First-principles data

- Cr2V3 (space group #139), iron substitutional on chromium (Fe_Cr), 1 in 10: r²SCAN+rVV10 electronic DOS in a window of about ±0.4 eV centered on the Fermi energy 1.034 states/eV per atom
- In8PdCa2 (space group #123), titanium substitutional on calcium (TiCa), 25% Ti: r2SCAN meta-GGA electronic DOS in a window of about ±0.4 eV centered on the Fermi energy 0.402 states/eV per atom